Calculated properties

At the DFT (PBEsol) level, a neutral Sb vacancy in NiSbSe (space group P213) (24-atom cell, from the pure elements) shows an E_form of 1.83 eV.

According to DFT (PBE), a neutral N vacancy (site 2 of 2) in δ-MoN (space group P63mc) (32-atom cell, N-rich) has an E_form of 1.70 eV.

According to MS2, a neutral W-on-Ti antisite (site 2 of 2) in TiWN2 (space group Cm) (24-atom cell, from the pure elements) (remark: doubtful: it includes the strain energy of another functional's geometry) has an E_form of 2.68 eV.

According to DFT (PBE), a neutral Fe-on-Ni antisite (site 2 of 2) in FeCoNi2B4 (space group Pm) (32-atom cell, from the pure elements) (remark: doubtful: it includes the strain energy of another functional's geometry) has an E_form of -0.31 eV.

At the DFT (PBEsol) level, a neutral Al vacancy (next to 6 Al and 6 Cu) in Al2Cu (space group Cmcm) (36-atom cell, Al-rich) (remark: doubtful) shows an E_form of 0.47 eV.

At the PBE+D3 level, O_i^{0} in trigonal H2CdO2 (space group P-3m1, No. 164) (under -1.6% of biaxial strain in the (0001) plane (on the ordered crystal's own axes), 45-atom cell, from the pure elements) (remark: doubtful: it includes the strain energy of another functional's geometry) shows an E_form of 1.08 eV.

At the PET-OMat-S+D3(BJ) (machine-learned potential) level, a neutral P-on-Sb antisite in Al4PAs2Sb (space group Pmm2) (32-atom cell, from the pure elements) shows an E_form of -1.02 eV.

At the PET-MAD-S 1.6 (machine-learned potential) level, a neutral Pt-on-Ga antisite (5-fold site) in YPtGa3 (space group I-4m2) (25-atom cell, from the pure elements) shows an E_form of -0.66 eV.

According to r2SCAN+rVV10, V_O^{0} in CaCl2-type GeO2 (space group Pnnm, No. 58) (under -1% of biaxial strain in the (100) plane, 24-atom cell, Ge-rich) (remark: doubtful: it includes the strain energy of another functional's geometry) has an E_form of 2.32 eV.

At the DFT (PBE) level, V_Zn^{0} (site 1 of 3) in trigonal CdZn3S4 (space group P3m1, No. 156) (32-atom cell, from the pure elements) (remark: doubtful) shows an E_form of 3.94 eV.

At the DFT (PBE) level, B_i^{0} in Cu3Au-type PdAu3 (32-atom cell, Au-rich) (remark: doubtful: it includes the strain energy of another functional's geometry) shows an E_form of 0.96 eV.

According to PET-MAD-S 1.6 (machine-learned potential), Ga_Al^{0} in rhombohedral Sc2Ga2AlN5 (space group R-3m, No. 166) (40-atom cell, from the pure elements) has an E_form of 2.43 eV.

At the DFT (PBEsol) level, V_Ge^{0} in monoclinic GeSi7 (space group C2/m, No. 12) (32-atom cell, Ge-rich) (remark: doubtful: the cell, or its vacuum, may be too small for this result) shows an E_form of 2.93 eV.

At the DFT (PBE) level, V_Sc^{0} (site 2 of 3) in monoclinic Sc5AlN6 (space group P2/m, No. 10) (24-atom cell, from the pure elements) (remark: doubtful: it includes the strain energy of another functional's geometry) shows an E_form of 9.52 eV.

At the MACE-MPA-0 (machine-learned potential) level, W_Ru^{0} (site 1 of 2) in hexagonal WMoRu6 (space group P-6m2, No. 187) (24-atom cell, from the pure elements) shows an E_form of 0.57 eV.

According to PET-OMat-S (machine-learned potential), Ta_W^{0} (site 1 of 2) in orthorhombic TaW2MoSe8 (space group Pmm2, No. 25) (24-atom cell, from the pure elements) (remark: doubtful: it includes the strain energy of another functional's geometry) has an E_form of -0.51 eV.

According to SevenNet-l3i5 (machine-learned potential), V_Ge^{0} (site 2 of 5) in orthorhombic SiGe (space group Imm2, No. 44) (30-atom cell, Si-rich) has an E_form of 1.99 eV.

According to PET-OMAD-S (machine-learned potential), Zn_i^{0} in tetragonal CdZn3O4 (space group P-4m2, No. 115) (32-atom cell, from the pure elements) has an E_form of 2.26 eV.

According to DFT (PBEsol), In_P^{0} in trigonal In2PAs (space group P3m1, No. 156) (36-atom cell, from the pure elements) (remark: doubtful) has an E_form of 2.24 eV.

According to PBE+D3(BJ), Sn_S^{0} (next to 2 Ge and 1 Si) in monoclinic SnSiGe2S4Se4 (space group Pm, No. 6) (24-atom cell, from the pure elements) has an E_form of 0.28 eV.

At the WC level, Ga_In^{0} (site 4 of 4) in trigonal In4GaAlN6 (space group P3m1, No. 156) (36-atom cell, from the pure elements) (remark: doubtful: it includes the strain energy of another functional's geometry) shows an E_form of -1.30 eV.

At the DFT (PBE) level, a neutral S interstitial in 2H-WS2 (space group P63/mmc) (24-atom cell, S-rich) (remark: doubtful: it includes the strain energy of another functional's geometry) shows an E_form of 3.28 eV.

At the PBE+D3(BJ) level, B_P^{0} in cubic BP (54-atom cell, P-rich) (remark: doubtful: it includes the strain energy of another functional's geometry) shows an E_form of 4.69 eV.

According to optB88-vdW, V_S^{0} (site 1 of 4) in hexagonal NbMo3S8 (space group P-6m2, No. 187) (36-atom cell, from the pure elements) (remark: doubtful: it includes the strain energy of another functional's geometry) has an E_form of 3.12 eV.